reaction Ru(CH3)Cp(CO)2* → Ru(CH3)Cp(CO)* + CO* on Ru(0001) precovered with 10.1 H per nm², A = 1.59 nm²
functional: r²SCAN+rVV10//rev-vdW-DF2
remark: the same calculation in rev-vdW-DF2 missed its lab check on clean surfaces' barriers; the search may have missed a lower arrangement of the layer
activation energy (Ea) relative to the adsorbed reactant state: 0.27 eV
ETS − E(gas-phase reactant): -2.70 eV
transition-state energy relative to that on the clean surface, both referenced to the gas phase: 0.43 eV